When cubic PbCoNb (F-43m) is calculated with rSCAN, the effective mass of electrons is 1.33 m0.
We ran PBEsol on cubic Co3Ge (Pm-3m) and found that its electronic DOS in a window of about ±0.2 eV centered on the Fermi energy is 1.682 states/eV per atom, its average Fermi velocity is 1.445 10⁵ m/s, its spin polarisation in the vicinity of the Fermi level is -53.46 % and its largest local spin magnetic moment μ_spin is 0.921 μB.